First-principles data

BaY2O4 (barium yttrium oxide) (Cmcm, No. 63), neutral O vacancy (V_O) (next to 3 Y), 28-atom cell, from the pure elements by r²SCAN => formation energy 7.14 eV